DFT results

compound	symmetry	case	method	shortest Li–Se bond length, q = 0 [angstrom]	lithium displacement from the lattice site in the 0 charge state [angstrom]
magnesium zinc selenide MgZnSe₂	#115	Li at the Zn position (LiZn), an ordered alloy	r2SCAN+rVV10	2.44	0.26